r2SCAN with a full core hole predicts that an O atom (of a hydroxyl; neighbours Ga at 1.89 Å (which has 5 O), In at 2.08 Å (5 O); H at 1.013 Å; 1.01 Å from the defect) at interstitial H (charge +1; as a hydroxyl; nearest metals Ga at 2.5 Å, In at 2.6 Å, In at 2.7 Å, In at 2.9 Å and Ga at 2.9 Å) in am-InGaZnO4 (broadening of 1 eV, energy axis shifted so the ZnO peak matches experiment) (remark: not checked against measurements; a learned potential made the glass; includes a lasting rearrangement of the glass) has a σ_peak (O K-edge absorption, 1st of 3 peaks) of 0.84 Mb, an O K-edge absorption cross section at the 2nd of 3 peaks of 1.17 Mb and a peak absorption cross section σ_peak at the oxygen K edge (3rd peak out of 3) of 0.44 Mb. LAK with a full core hole on r2SCAN geometries predicts that an O atom (neighbours Ga at 1.84 Å (which has 4 O), Ga at 1.86 Å (4 O), In at 2.17 Å (5 O)) in amorphous In-Ga oxide (In:Ga = 1:1) (defect-free, quenched sample 3, 1 eV broadening, energy scale calibrated to ZnO's measured peak) (remark: not checked against measurements; a learned potential made the glass) has a σ_peak (O K-edge absorption, 1st of 2 peaks) of 1.12 Mb and an O K-edge absorption cross section at the 2nd of 2 peaks of 0.60 Mb. LAK with a full core hole on r2SCAN geometries gives an O atom (neighbours Ga at 1.85 Å (which has 4 O), Zn at 1.91 Å (4 O), Zn at 2.05 Å (5 O), Zn at 2.08 Å (5 O)) in a-InGaZnO (In:Ga:Zn = 2:1:2) (undefected host, quenched structure no. 3, broadening width 1 eV, energies corrected to reproduce the experimental peak in ZnO) (remark: not checked against measurements; a learned potential made the glass) a σ_peak (O K-edge absorption, 1st of 2 peaks) of 1.60 Mb and an O K-edge absorption cross section at the 2nd of 2 peaks of 0.51 Mb. r2SCAN with half a core hole gives an O atom (neighbours Zn at 1.91 Å (which has 4 O), Zn at 1.98 Å (4 O), Zn at 1.99 Å (4 O), Zn at 2.08 Å (5 O)) in amorphous In-Ga-Zn oxide (In:Ga:Zn = 1:3:6) (defect-free, quenched sample 1, 1 eV broadening, energy scale calibrated to ZnO's measured peak) (remark: not checked against measurements; a learned potential made the glass) a σ_peak (O K-edge absorption, 1st of 2 peaks) of 1.13 Mb and an O K-edge absorption cross section at the 2nd of 2 peaks of 1.12 Mb. r2SCAN with half a core hole gives an O atom (neighbours In at 2.10 Å (which has 5 O), In at 2.15 Å (6 O), In at 2.26 Å (6 O)) in am-In2O3 (undefected host, quenched structure no. 2, broadening width 1 eV, energies corrected to reproduce the experimental peak in ZnO) (remark: not checked against measurements; a learned potential made the glass) a σ_peak (O K-edge absorption, 1st of 3 peaks) of 0.97 Mb, an O K-edge absorption cross section at the 2nd of 3 peaks of 1.02 Mb and a peak absorption cross section σ_peak at the oxygen K edge (3rd peak out of 3) of 0.39 Mb. r2SCAN with a full core hole gives an O atom (neighbours Ga at 1.83 Å (which has 4 O), Ga at 1.85 Å (4 O), In at 2.32 Å (6 O)) in amorphous In-Ga-Zn oxide (In:Ga:Zn = 1:2:1) (defect-free, quenched sample 4, 1 eV broadening, energy scale calibrated to ZnO's measured peak) (remark: not checked against measurements; a learned potential made the glass) a σ_peak (O K-edge absorption, 1st of 3 peaks) of 1.11 Mb, an O K-edge absorption cross section at the 2nd of 3 peaks of 1.01 Mb and a peak absorption cross section σ_peak at the oxygen K edge (3rd peak out of 3) of 0.48 Mb. r2SCAN with half a core hole predicts that an O atom (neighbours In at 2.17 Å (which has 6 O), In at 2.18 Å (5 O), In at 2.19 Å (5 O), In at 2.24 Å (6 O)) in a-InGaZnO (In:Ga:Zn = 2:1:1) (undefected host, quenched structure no. 3, broadening width 1 eV, energies corrected to reproduce the experimental peak in ZnO) (remark: not checked against measurements; a learned potential made the glass) has a σ_peak (O K-edge absorption, 1st of 3 peaks) of 0.85 Mb, an O K-edge absorption cross section at the 2nd of 3 peaks of 0.85 Mb and a peak absorption cross section σ_peak at the oxygen K edge (3rd peak out of 3) of 1.13 Mb. LAK with a full core hole on r2SCAN geometries gives an O atom (neighbours Zn at 1.97 Å (which has 4 O), In at 2.12 Å (6 O), In at 2.16 Å (6 O), Zn at 2.22 Å (5 O)) in amorphous In-Zn oxide (In:Zn = 1:1) (defect-free, quenched sample 2, 1 eV broadening, energy scale calibrated to ZnO's measured peak) (remark: not checked against measurements; a learned potential made the glass) a σ_peak (O K-edge absorption, 1st of 2 peaks) of 1.26 Mb and an O K-edge absorption cross section at the 2nd of 2 peaks of 0.74 Mb. LAK with a full core hole on r2SCAN geometries predicts that an O atom (neighbours In at 2.10 Å (which has 5 O), In at 2.11 Å (6 O), In at 2.15 Å (6 O)) in a-InGaZnO (In:Ga:Zn = 5:1:3) (undefected host, quenched structure no. 1, broadening width 1 eV, energies corrected to reproduce the experimental peak in ZnO) (remark: not checked against measurements; a learned potential made the glass) has a σ_peak (O K-edge absorption, 1st of 4 peaks) of 0.91 Mb, an O K-edge absorption cross section at the 2nd of 4 peaks of 0.78 Mb, a peak absorption cross section σ_peak at the oxygen K edge (3rd peak out of 4) of 0.84 Mb and an O K-edge XAS peak cross-section (peak 4 of 4) of 0.40 Mb. r2SCAN with a full core hole gives an O atom (neighbours Zn at 1.99 Å (which has 3 O), Zn at 2.02 Å (4 O), In at 2.13 Å (6 O), In at 2.30 Å (6 O)) in amorphous indium zinc oxide with an atomic In:Zn ratio of 1:3 (undefected host, quenched structure no. 4, broadening width 1 eV, energies corrected to reproduce the experimental peak in ZnO) (remark: not checked against measurements; a learned potential made the glass) a σ_peak (O K-edge absorption, 1st of 2 peaks) of 1.21 Mb and an O K-edge absorption cross section at the 2nd of 2 peaks of 0.79 Mb. LAK with a full core hole on r2SCAN geometries gives an O atom (neighbours Zn at 1.93 Å (which has 4 O), Zn at 2.01 Å (4 O), In at 2.17 Å (6 O), In at 2.24 Å (6 O)) in a-InGaZnO (In:Ga:Zn = 4:2:3) (undefected host, quenched structure no. 1, broadening width 1 eV, energies corrected to reproduce the experimental peak in ZnO) (remark: not checked against measurements; a learned potential made the glass) a σ_peak (O K-edge absorption, 1st of 2 peaks) of 0.93 Mb and an O K-edge absorption cross section at the 2nd of 2 peaks of 1.00 Mb. r2SCAN with half a core hole predicts that an O atom (neighbours Zn at 1.91 Å (which has 4 O), Zn at 1.93 Å (4 O), In at 2.09 Å (6 O)) in a-InGaZnO (In:Ga:Zn = 1:1:2) (undefected host, quenched structure no. 3, broadening width 1 eV, energies corrected to reproduce the experimental peak in ZnO) (remark: not checked against measurements; a learned potential made the glass) has a σ_peak (O K-edge absorption, 1st of 3 peaks) of 1.08 Mb, an O K-edge absorption cross section at the 2nd of 3 peaks of 0.98 Mb and a peak absorption cross section σ_peak at the oxygen K edge (3rd peak out of 3) of 0.75 Mb.